Computed values

formula & space group & theory & result \\
\hline
LiGaW2O8 & P2/c & r²SCAN shifted to the HSE06 gap & direct absorption onset at α = 1 μm⁻¹ 4.75 eV; theoretical absorption onset relative to the band gap 0.04 eV; direct absorption onset at α = 10 μm⁻¹ 4.92 eV; absorption coefficient at 589 nm from direct transitions 0.00 per μm; ideal solar cell efficiency for a 0.5 μm thick absorber with direct absorption only 0.0 % \\
AgPt$_{6}$W & P4/mmm, No. 123 & r²SCAN & bulk modulus K 251 GPa \\
InCsGe & P4/nmm, No. 129 & r²SCAN & EFG tensor eigenvalue V$_{zz}$ for Cs 1.26 ×10²¹ V/m²; electric field gradient asymmetry η at the cesium nucleus 0.00; magnitude of C$_{Q}$(Cs) 0.105 MHz; highest ν$_{NQR}$(Cs) 0.022 MHz; EFG tensor eigenvalue V$_{zz}$ for In -4.48 ×10²¹ V/m²; electric field gradient asymmetry η at the indium nucleus 0.00 \\
GaY$_{6}$Se$_{5}$ & C2/m, No. 12 & r²SCAN & absorption cross section per unit volume of a small sphere in water from 400 to 700 nm 23 μm²/μm³; absorption cross section per unit volume of a small sphere in water from 700 to 1350 nm 16 μm²/μm³ \\
LiSnVCl6 & P-31c & r²SCAN+U & electron effective mass 32.00 mₑ \\
LiMnRuO6 & C2 & r²SCAN & electron effective mass along a direction 6° from [101] 3.6 mₑ; effective electron mass in the b direction 4.9 mₑ; electron effective mass along a direction 5° from [10$\bar{1}$] 20 mₑ \\
GaAlS3 & Cc & r²SCAN shifted to the HSE06 gap & refractive index at 589 nm in a direction 16° from the a axis 2.31; refractive index at 589 nm for light polarized along b 2.33; index of refraction at 589 nm for light polarized 47° from the c-axis 2.34 \\
CmIr$_{3}$P & I4mm, No. 107 & r²SCAN & density of states at the Fermi level 0.56 per eV per atom \\